Simulation summary

LAK run on BaCaPd4As4 in I4/mmm (remark: doubtful: it includes the strain energy of another functional's geometry) finished: formation energy referenced to the P4/mmm phases of BaPd2As2 and CaPd2As2 = 30.25 meV/atom